DFT results

| formula | space group | system | theory | remark | result |
|---|---|---|---|---|---|
| aqueous [Fe(C2H3N3)(H2O)5]²⁺ | - | octahedral, quintet, ligand bound by 1 ring N, protonated at ring N; ligand, in any protonation state: 1,2,4-triazole | B3LYP-D4/C-PCM with no outer waters | - | bond distance between the iron centre and the N donor in the ligand ring 2.132 Å; distance from Fe to the nearest coordinated water oxygen 2.161 Å; longest Fe–OH2 bond length 2.186 Å |
| fluorine incorporated in place of oxygen in an amorphous oxide of In, Ga and Zn in the atomic ratio 2:3:1 | - | in place of an O atom that had two Ga neighbors at 1.87 and 1.93 Å and one In neighbor at 2.18 Å | DD-PBE0 | a learned potential made the glass; not checked against measurements; one site in one model | trap depth Ec − Et (+/-) -0.90 eV |
| SiF* dissociation to F* and Si* on the Mo(321) surface | - | - | harmonic transition-state theory on RPBE//rev-vdW-DF2 | - | decadic logarithm of the forward rate coefficient in s⁻¹ at 200 °C 6.0; decadic logarithm of the forward rate coefficient in s⁻¹ at 300 °C 7.2; decadic logarithm of the forward rate coefficient in s⁻¹ at 400 °C 8.0; log10 kb (s⁻¹ per site, unit coverages) at 300 °C 1.9 |
| CH2CCH2* dissociation to CH2CCH* + H* at the (10-11) surface of ruthenium | - | - | harmonic transition-state theory on r2SCAN+rVV10//rev-vdW-DF2 | the same calculation in rev-vdW-DF2 missed its lab check on barriers | decadic logarithm of the forward rate coefficient in s⁻¹ at 200 °C 11.1; decadic logarithm of the forward rate coefficient in s⁻¹ at 300 °C 11.5; decadic logarithm of the forward rate coefficient in s⁻¹ at 400 °C 11.8; log10 kb (s⁻¹ per site, unit coverages) at 300 °C 5.7; log10 of the reaction probability per incident gas molecule at 300 °C 0.0 |
| bare W(110) surface | - | inhibitor layer of imidazole (bound by imidazole → C3H3N2* + ½ H2), 1.48 nm² surface unit cell, packing density 0.7 molecules/nm² | r2SCAN+rVV10 | - | electron work function 4.01 eV |
| wurtzite GaN with Li on 8.33% of the cation sites and Hf on 16.7% of the cation sites | - | stress-free, one quasi-random Ga36Hf8Li4N48 cell | r2SCAN+rVV10 | - | cell volume normalized per cation site 23.79 Å³; c/a ratio 1.590; mean internal coordinate u 0.3821 |
| amorphous AlOF | - | reaction Al* + F* + Hhfac(g) → Al(hfac)* + HF(g) at a top Al atom (originally bonded to 4 F and 2 O), in a rebuilt form of the surface, 1.39 nm² cell | RPBE//r2SCAN+rVV10 | not checked against measurements; a state may be metastable; one site of one small amorphous model | ΔE_uptake of the ligand 0.79 eV |
| H-terminated Si(001)-(2×1) under +3.0% in-plane strain | - | reaction PH3(g) + H* → PH2* + H2(g) (exchange with a surface group; the two bonds swap partners) at a surface Si atom, 2.51 nm² surface cell | r2SCAN+rVV10 | - | R(P-Si) in the transition-state geometry, new bond 2.33 Å; TS distance between the two H atoms that become bonded 1.28 Å; TS bond length of the P–H bond that is cleaved 1.53 Å; TS bond length of the Si–H bond that is cleaved 1.81 Å; νi(TS), lower bound 1370 1/cm |
| aqueous [CeF(H2O)7]³⁺ | - | square antiprismatic, singlet | ωB97M-V/SMD//B3LYP-D4 with no outer waters | - | Ce charge in Knizia's intrinsic atomic orbital scheme 1.58 e; F ligand charge (IAO) -0.34 e; mean IAO charge of the aqua ligands 0.25 e; q_IAO(most positive H) 0.445 e |
| wurtzite ZnO | - | zinc-site zirconium, q = +2, without phonon-carrier scattering, orientational average | HSE06 (partly with r2SCAN force constants) + T-matrix and Boltzmann transport | the same calculation in r2SCAN missed its lab check on dopants that give free carriers; the defect's scattering is probably a little low; the change in the bonds probably reaches beyond the atoms calculated | n_defect for a 10% reduction in κL at 300 K 9.7e+18 per cm³; n_defect for a 50% reduction in κL at 300 K 2.1e+20 per cm³ |
| polar orthorhombic (Pca21) HfO2 with Y on 6.25% of the cation sites and compensating vacancies on 1.56% of the O sites | - | stress-free, one quasi-random Hf30Y2O63 cell | r2SCAN+rVV10 | - | a-axis lattice constant 5.245 Å; lattice constant b 5.034 Å; unit-cell dimension along the c axis 5.073 Å |
| oxygen vacancy in amorphous In–Zn–O (In:Zn = 1:1) | - | electron chemical potential at the CBM, ½O2 as the reservoir | HSE06 | a learned potential made the glass; not checked against measurements | spread (σ) between samples of the lowest formation energy plus long-range migration barrier, charge +2 0.27 eV |
| Si2ON2 | Cmc21 | silicon-site bismuth | DD-RSH-CAM | a charge may not be stable; the carriers may be the host's own; a further charge may be stable; this method missed its lab check | lowest stable net charge -5 e |
| gaseous As(OH)3⁻ | - | doublet, in loosely held pieces, anion of: trihydroxyarsine | ωB97X-D3(BJ) | - | zero point energy (ZPE) 1.098 eV; harmonic wavenumber of the lowest-frequency vibration 55 1/cm; harmonic wavenumber of the highest-frequency mode 3903 1/cm |
| brookite (TiO2)_8 containing 2 substitutional Ge at Ti positions | - | one SQS supercell, lattice and ions fully relaxed | PBEsol | the same calculation in r2SCAN+rVV10 missed its lab check; these methods wrongly put other TiO2 phases below rutile; the brookite cell's phonons weren't tested | E_rel (rutile reference) -20.6 meV per formula unit |
| nitrogen vacancy near the Si2N2O/Si(001) interface | - | 0.2 Å into the Si from interface 1, total charge +1, reaction: the N vacancy + H2 → 2 H on its cations | HISS | one path at one site in one model; not checked against measurements | forward activation energy 1.18 eV; reverse barrier 2.81 eV; energy of the final state relative to the initial state -1.63 eV |
| H-covered Ge(001)-2×1, with one Sn atom as the first atom's partner in its dimer | - | reaction H* + H* → H2(g) (recombinative desorption) at neighbouring atoms of two dimers in one row (Ge-H and Ge-H), 2.56 nm² cell | RPBE//r2SCAN+rVV10 | r2SCAN+rVV10 missed its lab check on barriers | forward activation energy 1.42 eV; reverse barrier from the adsorbed products 0.38 eV |
| In-Ga-Zn oxide (amorphous, 1:4:1 metal atomic ratio) | - | nearest metal to an H on metal at an O vacancy holding two H (charge 0) | LAK on r2SCAN geometries | such values missed their lab check; a learned potential made the glass | mean absolute ⁷¹Ga quadrupolar coupling constant C_Q over 4 sites where that atom is Ga 22.7 MHz; lower end of the range of unsigned ⁷¹Ga quadrupole couplings C_Q at 4 such gallium sites 18.2 MHz; absolute ⁷¹Ga C_Q (highest of 4 sites where that metal is Ga) 28.5 MHz; standard deviation (1σ) of the magnitude of the ⁷¹Ga quadrupolar coupling constant C_Q over 4 sites where that atom is Ga 4.7 MHz |
| In-Ga-Zn oxide (amorphous, 3:1:2 metal atomic ratio) | - | In atom (with a share of the trapped electrons; neighbours O at 2.06, 2.15 and 2.16 Å; nearest metal In at 2.87 Å; 1.28 Å from the defect) at an O vacancy holding one H (charge -1; as H on metal; the missing O was bonded to 2 In and 2 Zn; nearest metals In at 1.3 Å, In at 1.7 Å, In at 2.8 Å, Zn at 3.8 Å and Ga at 3.8 Å) | r2SCAN | not checked against measurements; a learned potential made the glass; metals trap two of the electrons, and in HSE06 such forms are almost never as stable as charge +1; without the cell's charged background, about 0.2 eV higher per unit of positive charge; with the core hole its sign may differ | initial-state chemical shift of the In 1s binding energy from its mean in the defect-free film 0.06 eV; initial-state indium 1s core-electron binding energy minus that of the same atom without the defect 0.36 eV |
| amorphous In-Ga oxide (In:Ga = 1:1) | - | O atom (of those within 4 Å) whose 1s level changes most at an O vacancy (charge 0) | r2SCAN with a full core hole | such values missed their lab check; a learned potential made the glass; some sites may ionize in a larger cell; some sites aren't minima in HSE06; some sites include a lasting rearrangement of the glass | mean O K-edge XAS centroid shift over 16 sites, relative to the same atom in the defect-free structure -0.02 eV; lowest value over 16 sites of the oxygen K-edge X-ray absorption centroid shift, referenced to the same atom without the defect -0.41 eV; shift in the centre of gravity of the O K-edge absorption with respect to the same atom in the absence of the defect, maximum across 16 sites 0.35 eV; 1σ dispersion of the change in X-ray absorption centroid position at the oxygen K edge over 16 sites 0.20 eV |
| Mo3Si | Pm-3n | Mo lattice sites left vacant at random, 4% of Mo sites, equivalent to 3.1 per 100 total lattice sites | r2SCAN on PBEsol geometries | - | rough proportion of the projected density of states (PDOS) at the Fermi energy due to silicon 2 %; rough proportion of the projected density of states (PDOS) at the Fermi energy due to molybdenum 98 % |
| methylated amorphous SiO2 (a model of SiOCH), with 2.8 Si-CH3 and 1.4 OH per nm² | - | reaction O-H* + Ta(NtBu)(NMe2)3 → O-Ta(NHtBu)(NMe2)3* (Ta(NtBu)(NMe2)3 = (tert-butylimido)tris(dimethylamido)tantalum), 1.45 nm² cell | ωB97M-V//r2SCAN+rVV10 | not checked against measurements; one patch of a glass that a learned potential made; the slab may have a lower form | final-state energy with products adsorbed, relative to reactants at infinite separation -2.13 eV |
| the gas-phase dissociative electron attachment e⁻ + MnS2 → MnS + S⁻ | - | - | r2SCAN-D4//ωB97X-D3(BJ) | not checked against measurements | thermochemical threshold at 0 K 0.98 eV |
| a-InGaZnO4 | - | O atom (bonded to 3 In and 1 Zn; 3.75 Å from the defect) at interstitial H (charge -1; as a hydroxyl; nearest metals Zn at 2.5 Å, Ga at 2.7 Å, Zn at 2.7 Å, In at 2.8 Å and Zn at 2.8 Å) | r2SCAN | not checked against measurements; a learned potential made the glass; metals trap two of the electrons, and in HSE06 such forms are almost never as stable as charge +1; includes a lasting rearrangement of the glass; without the cell's charged background, about 0.2 eV higher per unit of positive charge; with the core hole its sign may differ | initial-state chemical shift of the O 1s binding energy from its mean in the defect-free film -0.01 eV; initial-state oxygen 1s core-electron binding energy minus that of the same atom without the defect 0.12 eV |